compound & symmetry & case & theory & remark & result \\
\hline
Sc2InAlN4 & R-3m, rhombohedral & - & PET-OMat-S (machine-learned potential) & without LO-TO splitting & highest zone-center phonon frequency 651 cm-1 \\
GeSi2N4 & Cc, monoclinic & uniaxial ε_[010] = +1%, ε_⊥ = 0 & DFT-PBE & - & energy relative to the unstrained cell 1.325 meV/atom; uniaxial stress, positive in tension 4.327 GPa \\